Calculated properties

formula, space group, functional, ħω_p [eV], Fermi-surface rms average of vF [×10⁵ m/s], ρλ [×10⁻¹⁶ Ω m²], minimum plasma frequency [eV], largest principal plasma frequency [eV], ρ × λ (best axis) [×10⁻¹⁶ Ω m²]
As1 Pt4 Sn3 Sr2, P-4m2, r2SCAN, 4.37, 6.28, 16.7, 2.13, 5.14, 12.0
Al2 Ir3 Ti1, P4/mmm, r2SCAN, 5.39, 7.26, 13.7, 5.19, 5.78, 12.2
Ag1 Hf2 Zn1, P4mm, r2SCAN, 3.67, 5.63, 21.6, 3.30, 3.85, 19.2
Sc2ZnIn3, Fmmm, r2SCAN, 3.74, 4.92, 18.4, 3.71, 3.77, 17.9